Calculated properties

Crystal  Symmetry  Case  Functional  Remark  Biaxial strain sensitivity of the activation energy for migration, (001) plane, tension positive [meV/%]  Lowest (signed) strain coefficient of the migration energy among orientations, under uniaxial tension along [100] [meV/%]  (∂E_m/∂ε)_max over orientations, uniaxial stress along [100], tension positive [meV/%]
4H-SiC  P63mc  P migration by the vacancy mechanism, path: the lowest for long-range travel within one plane, on Si's site, paired with a vacancy of Si, charge -2  DFT (PBEsol)  a rival form or path lies close; the supercell may bias an open shell's anisotropy; not checked against measurements  56  -45  147